compound  system  method  remark  result
atom of nickel bound to the silicon-terminated (111) face of NiSi₂ already covered with 5.2 CH₃ units per square nanometer  1.15 nm² of surface per periodic cell  RPBE//rev-vdW-DF2  the same calculation in rev-vdW-DF2 missed its lab check on clean surfaces  formation energy (against Ni(s)) -0.42 eV; change in adsorption energy from the clean surface (positive if weaker) -0.02 eV
OH-covered α-Al₂O₃(0001), 15.3 bridging OH per nm²  one impact of a neutral 25 eV Ar atom, normal incidence, impact parameter 1.44 Å to H (0.8 Å above the top) and 0.95 Å to O (at the top), slab at 0 K, depths below the host's highest atom, negative above it  r2SCAN molecular dynamics  one trajectory, not a mean  depth of the projectile (at 1.2 fs) -3.42 Å; depth of the projectile (at 7.1 fs) -2.77 Å; depth of the projectile (at 13 fs) -2.13 Å; depth of the projectile (at 19 fs) -1.50 Å; depth of the projectile (at 22.8 fs) -1.16 Å; depth of the projectile (at 26.9 fs) -0.84 Å
gas-phase reaction BF3(py) → BF3 + pyridine  py: pyridine  a collision-limit estimate on CCSD(T)//PBE0-D3(BJ)  not checked against measurements  log10 of an upper bound on the high-pressure rate constant in s⁻¹ (200 °C) 7.4; log10 of an upper bound on the high-pressure rate constant in s⁻¹ (300 °C) 9.3; log10 of an upper bound on the high-pressure rate constant in s⁻¹ (400 °C) 10.6
gas-phase protolytic ligand exchange between RuF₅ and (CH₃)₂NNH₂ forming Ru(CH₃N(CH₃)NH)F₄ and HF  -  ωB97M-V//ωB97X-D3(BJ)  this method missed its lab check on activation energies  activation enthalpy at 298 K (from separated reactants, quartet path) -154.1 kJ/mol